DFT results

1. RbVO$_{2}$(SeO$_{4}$)·3H$_{2}$O in No. 4, (100) surface plane, top layer H, then O and O, from the bulk band edges: DFT (r2SCAN) ionization energy 7.27 eV
2. Co5Si in Pmmn, (010) surface, ending in CoSi over 2 Co and, on the other side, ending in 2 Co over 2 Co: DFT (r2SCAN) mean surface energy 2.22 J/m², mean tensile surface stress averaged over directions 1.9 N/m
3. α-quartz SiO2 in P3221, As on Si's site next to Zr on Si's site: hybrid DFT (HSE06) (remark: the host may rearrange around As_Si–Zr_Si(-1)) net spin moment (charge -1) 0 μB
4. fluorite CaF$_{2}$, Vac$_{\mathrm{F}}$–Vac$_{\mathrm{F}}$ complex: hybrid DFT (HSE06) binding energy (positive if they attract) (v_F(+1) + v_F(+1) → v_F–v_F(+2)) -0.88 eV, binding energy (positive if they attract) (v_F(0) + v_F(+1) → v_F–v_F(+1)) 0.25 eV, binding energy (positive if they attract) (v_F(0) + v_F(0) → v_F–v_F(0)) 0.42 eV, binding energy (positive if they attract) (v_F(-1) + v_F(0) → v_F–v_F(-1)) 0.44 eV
5. Fe$_{4}$BaO$_{7}$ in No. 176, (0001) surface plane, top layer Fe, then 3 O, from the bulk band edges: hybrid DFT (HSE06) ionization energy 5.64 eV
6. K4B10O15(OH)4 in C2/c, self-trapped hole: DFT (r2SCAN) trapping energy 1.44 eV, level above valence band 3.65 eV, distortion energy 2.21 eV
7. Sr3TeS2 in Immm, Li on Sr's site, site 2a at 0 0 0: r²SCAN+rVV10 with HSE06 band edges (remark: further charges may be stable) zero phonon line (electron capture at charge 0) 2.31 eV, relaxation energy (electron capture at charge 0) 0.43 eV, mean phonon energy (electron capture at charge 0) 22 meV, lower bound on the Huang Rhys factor (electron capture at charge 0) 19.7, classical barrier to nonradiative capture (electron capture at charge 0) 2.08 eV, emission peak if radiative (electron capture at charge 0) 1.88 eV
8. BeZn$_{3}$Te$_{4}$ in No. 121, point defect Vac$_{\mathrm{Te}}$: r²SCAN+rVV10 with HSE06 band edges (remark: further charges may be stable) zero phonon line (hole capture at charge -2) 1.59 eV, relaxation energy (hole capture at charge -2) 0.47 eV, mean phonon energy (hole capture at charge -2) 20 meV, classical barrier to nonradiative capture (hole capture at charge -2) 0.68 eV, emission peak if radiative (hole capture at charge -2) 1.12 eV, emission width at 300 K (hole capture at charge -2) 0.37 eV
9. InP$_{4}$N$_{7}$ in No. 31, (100) surface plane, top layer P, then N, from the bulk band edges: DFT (r2SCAN) electron affinity 3.29 eV
10. Al$_{4}$GaCuSe$_{8}$ in No. 111, (001) surface plane, top layer half a plane of Cu, then 2 Se, from the bulk band edges: hybrid DFT (HSE06) ionization energy 5.83 eV
11. PrRu2P2 in I4/mmm, (001) surface, ending in half a plane of Pr over P: DFT (r2SCAN) outer atoms move out from slab middle (Pr) -0.39 Å
12. InF3 in R-3c, Zn on In's site: r²SCAN with HSE06 band edges (remark: further charges may be stable) emission width at 300 K (electron capture at charge 0) 0.77 eV